Simulation summary

formula & case & theory & remark & result \\
\hline
amorphous MoO$_3$ with 4.1 × 10¹⁴ OH/cm² (model of Mo native oxide) & reaction Ru(EtCp)(NC4H4) → RuC11H13N(H)* (in which the surface's O-H bond parts, with what it took from the surface in brackets; Ru(EtCp)(NC4H4) = (ethylcyclopentadienyl)(pyrrolyl)ruthenium), 1.46 nm² cell & r2SCAN+rVV10 & not checked against measurements; one patch of a glass that a learned potential made & reaction energy before product desorption, relative to the separated reactants -1.80 eV \\
C6* chain cleavage to CCCC* and C2* over Ni/Si-terminated NiSi(111) & chain-C6: a chain of bare carbon atoms & optB88-vdW//rev-vdW-DF2 & not checked against measurements; the surface itself rearranges & reaction energy at infinite separation of the adsorbed species -0.30 eV \\
Al$_2$O$_3$ in the amorphous state & reaction Al-O + CH3OH → Al-OCH3 + H-O of one molecule with one Al-O bond, lowest found in a search over such bonds & rev-vdW-DF2 on r2SCAN+rVV10 geometries & the same calculation in r2SCAN+rVV10 missed its lab check on reaction energies; a learned potential made the glass; the search is unsure in glasses with a metal; the attacked bond doesn't fully break & overall reaction energy from the free gas molecule and guest-free glass to the product (negative if downhill) 0.42 eV \\
amorphous WO$_3$ with an OH density of 4.1 nm⁻², as a model of native W oxide & reaction O-H* + Ru(EtCp)2 → O-Ru(EtCp)* + EtCpH (Ru(EtCp)2 = bis(ethylcyclopentadienyl)ruthenium), 1.46 nm² cell & optB88-vdW//r2SCAN+rVV10 & not checked against measurements; one patch of a glass that a learned potential made & reaction energy before product desorption, relative to the separated reactants -0.72 eV; overall reaction energy, separated reactants to separated products 0.65 eV; desorption energy E$_{des}$ of the gas-phase product 1.37 eV \\
*TaCl$_3$ → *TaCl$_2$ + *Cl on TaSi$_2$(10-12) (Si-terminated) & - & RPBE//rev-vdW-DF2 & this method puts whole depositions too far uphill; the surface itself rearranges; may be bound too weakly, as this method favours another spin & reaction energy at infinite separation of the adsorbed species -0.12 eV \\
*CH$_3$C(C)OH → *CH$_3$C(C)O + *H over Ir(111) & - & optB88-vdW//rev-vdW-DF2 & not checked against measurements & reaction energy at infinite separation of the adsorbed species 0.16 eV \\
MoO$_2$F$_2$ + Si → MoO$_2$F + SiF reaction with all species adsorbed on Mo(110) & - & optB88-vdW//rev-vdW-DF2 & this method puts whole depositions too far uphill & reaction energy at infinite separation of the adsorbed species -0.45 eV \\
reaction AlH(N(CH3)2)2* → AlH(N(CH3)2)* + N(CH3)2* on Al-terminated Al3Ta(110) & - & RPBE//rev-vdW-DF2 & this method puts whole depositions too far uphill & reaction energy at infinite separation of the adsorbed species 0.45 eV \\
CH$_3$CC + O → CH$_2$CC + OH reaction with all species adsorbed on Co(0001) & - & optB88-vdW//rev-vdW-DF2 & not checked against measurements & reaction energy at infinite separation of the adsorbed species 0.60 eV \\
the reaction I2* → 2 I* on Si-terminated IrSi(011) (axes b < a < c) & - & RPBE//rev-vdW-DF2 & not checked against measurements & reaction energy at infinite separation of the adsorbed species -1.72 eV \\
the reaction cyclo[CH(SiCl3)CHCHCHCH]* → (Cp)* + SiCl3* on Si-terminated Mo3Si(110) & - & RPBE//rev-vdW-DF2 & not checked against measurements & reaction energy at infinite separation of the adsorbed species -0.92 eV \\
clean silicon (001) 2×1 surface under an equibiaxial in-plane strain of −3.0% & reaction Sb (adatom) + Si (top layer) → Sb (top layer) + Si (adatom) (an adatom's exchange into the top layer), 2.22 nm² cell & rev-vdW-DF2//r2SCAN+rVV10 & not checked against measurements & ΔE$_{rxn}$ -0.15 eV \\
a-SiO$_2$ (4.1 OH/nm²) & reaction O-H* + InCp → O-In* + CpH (InCp = (cyclopentadienyl)indium), 1.45 nm² cell & HSE06-D3(BJ)//r2SCAN+rVV10 & not checked against measurements; one patch of a glass that a learned potential made; the slab has a lower form & reaction energy before product desorption, relative to the separated reactants -0.71 eV; overall reaction energy, separated reactants to separated products -0.11 eV; desorption energy E$_{des}$ of the gas-phase product 0.60 eV \\
the reaction CCHCHCHC* → CHCHC* + CHC* on Ru(10-11) & - & RPBE//rev-vdW-DF2 & not checked against measurements & reaction energy at infinite separation of the adsorbed species 0.16 eV \\
H scission step AlH$_3$(N(CH$_3$)$_3$)* → AlH$_2$(N(CH$_3$)$_3$)* + H* on the (110) facet of W & - & rev-vdW-DF2 & this method puts whole depositions too far uphill & reaction energy at infinite separation of the adsorbed species -0.12 eV \\
reaction Rh(cod)(Cp)* + O* → Rh(cyclo[CCHCHCHCH])(cod)* + OH* on Rh(211) & cod: 1,5-cyclooctadiene & RPBE//rev-vdW-DF2 & this method puts whole depositions too far uphill & reaction energy at infinite separation of the adsorbed species -1.61 eV \\
amorphous Ta2O5 & reaction Ta-O + H2 → Ta-H + H-O of one molecule with one Ta-O bond, at one 1.98 Å bond picked for a low transition state and for a low product, with the attacked Ta bonded to 5 O, and the leaving O to 2 Ta at an angle of 105° to the bond & r2SCAN+rVV10 & this method missed its lab check on reaction energies; a learned potential made the glass; other bonds change too; the search is unsure in glasses with a metal; reducing the cations instead may be far more favourable; the attacked bond doesn't fully break & overall reaction energy from the free gas molecule and guest-free glass to the product (negative if downhill) 0.17 eV \\
(2×1)-reconstructed Si(100) with each dimer capped by one NH$_2$ and one H (NH$_2$ groups all on the same side of the row) & reaction aniline → NHPh* + H* (by N-H scission, opening one of the surface's Si-Si bonds), 1.18 nm² cell & rev-vdW-DF2//r2SCAN+rVV10 & not checked against measurements & reaction energy before product desorption, relative to the separated reactants -0.58 eV \\
conversion of adsorbed IrCl(CO)₃ and adsorbed AlCl₃ into adsorbed Ir(CO)₃ and adsorbed AlCl₄ on Al/Ir-terminated IrAl(110) & - & RPBE//rev-vdW-DF2 & this method puts whole depositions too far uphill & reaction energy at infinite separation of the adsorbed species -0.30 eV \\
CHOH* → CH* + OH* on the Si-terminated ZrSi$_2$(021) surface (c < a < b) & - & optB88-vdW//rev-vdW-DF2 & not checked against measurements & reaction energy at infinite separation of the adsorbed species -2.07 eV \\
*CH$_3$C(O)CHC(CH$_2$)O → *CH$_3$C(O)CHC(CH)O + *H on CoSi$_2$(111) (Si-terminated) & - & optB88-vdW//rev-vdW-DF2 & not checked against measurements & reaction energy at infinite separation of the adsorbed species 0.07 eV \\
the reaction CCN* → C2* + N* on Si-terminated tetragonal WSi2(112) & - & optB88-vdW//rev-vdW-DF2 & not checked against measurements & reaction energy at infinite separation of the adsorbed species 0.30 eV \\
AlN(0001) with 0.75 ML NH$_2$ + 0.25 ML NH$_3$ on the surface Al atoms & reaction N-H* + Ru(acac)2(CO)2 → N-Ru(acac)(CO)2* + Hacac (Ru(acac)2(CO)2 = bis(acetylacetonato)dicarbonylruthenium), 1.00 nm² cell & optB88-vdW//r2SCAN+rVV10 & not checked against measurements; the polar slab has an unscreened field & reaction energy before product desorption, relative to the separated reactants 0.19 eV; overall reaction energy, separated reactants to separated products 0.92 eV; reaction energy from the separated reactants to the separated products, with the surface annealed -0.28 eV; desorption energy E$_{des}$ of the gas-phase product 0.73 eV \\
hydroxylated monoclinic ZrO$_2$ (-111) surface with a bridging OH density of 4.5 nm⁻² & reaction O-H* + MoO2Cl2 → O-MoO2Cl* + HCl at a full inhibitor layer of ethanol (bound by EtOH + OH* → C2H5O* + H2O; 4.5 per nm²), less one molecule per cell,, 1.33 nm² cell & r2SCAN+rVV10 & not checked against measurements; the separated products may be too high & overall reaction energy, separated reactants to separated products -1.26 eV \\
the reaction Ti(C2H5)(CH3)Cl2* + H* → Ti(CH3)Cl2* + C2H6* on Al-terminated γ-TiAl(110) & - & RPBE//rev-vdW-DF2 & this method puts whole depositions too far uphill; may include the slab's own magnetism & reaction energy at infinite separation of the adsorbed species -0.41 eV \\
*CH$_2$NCHC(CH$_2$)O → *CH$_2$C(O)CHNCH + *H over Cu(111) & - & r2SCAN+rVV10//rev-vdW-DF2 & not checked against measurements & reaction energy at infinite separation of the adsorbed species 0.72 eV \\
surface step Al(CH$_3$)$_2$BrCl* + TiBr$_3$* → Ti(CH$_3$)Br$_3$* + Al(CH$_3$)BrCl* on the aluminum-terminated (110) face of Al$_3$Ti & - & optB88-vdW//rev-vdW-DF2 & this method puts whole depositions too far uphill; the program warned about an electronic state & reaction energy at infinite separation of the adsorbed species -0.45 eV \\
amorphous sp²-BN & reaction B-N + NH3 → B-NH2 + H-N of one molecule with one B-N bond, at one 1.51 Å bond picked for a low transition state and for a low product, with the attacked B bonded to 3 N, and the leaving N to 3 B at angles of 105° and 135° to the bond & r2SCAN on r2SCAN+rVV10 geometries & the same calculation in r2SCAN+rVV10 missed its lab check on reaction energies; the glass is a bond-switching model & overall reaction energy from the free gas molecule and guest-free glass to the product (negative if downhill) -2.52 eV \\
fluorinated bixbyite In2O3(111), with 3.4 F per nm² & ligand transfer F* + SOCl2 → Cl* + SOFCl, which hands Cl to a top In atom (originally bonded to 3 O and 3 F), 1.78 nm² cell & rev-vdW-DF2//r2SCAN+rVV10 & not checked against measurements; the product has a lower form & overall reaction energy, separated reactants to separated products 1.07 eV; desorption energy of the product molecule 0.61 eV \\
carbon-bridged OSG (SiCOH) with bridging CH$_2$:O = 1:3 (model Si$_{32}$C$_{16}$O$_{48}$H$_{32}$) & reaction Si-O + H2O → Si-OH + H-O of one molecule with one Si-O bond, at one 1.63 Å bond picked as typical, with the attacked Si bonded to 4 O, and the leaving O to 2 Si at an angle of 144° to the bond & rev-vdW-DF2 on r2SCAN+rVV10 geometries & the same calculation in r2SCAN+rVV10 missed its lab check on reaction energies; the glass is a bond-switching model & overall reaction energy from the free gas molecule and guest-free glass to the product (negative if downhill) 0.69 eV \\
CH$_3$N* → CH$_3$* + N* on TiN(100) (N/Ti-terminated) & - & optB88-vdW//rev-vdW-DF2 & not checked against measurements & reaction energy at infinite separation of the adsorbed species 1.21 eV \\
Zr$_2$Al$_2$O$_7$ in the amorphous state & reaction Zr-O + HF → Zr-F + H-O of one molecule with one Zr-O bond, at one 2.12 Å bond picked for a low transition state, with the attacked Zr bonded to 6 O, and the leaving O to 2 Al and 1 Zr at angles of 108° and 130° to the bond & r2SCAN on r2SCAN+rVV10 geometries & the same calculation in r2SCAN+rVV10 missed its lab check on reaction energies; a learned potential made the glass; other bonds change too; the search is unsure in glasses with a metal; the molecule falls apart with no barrier; the attacked bond doesn't fully break & overall reaction energy from the free gas molecule and guest-free glass to the product (negative if downhill) -0.82 eV \\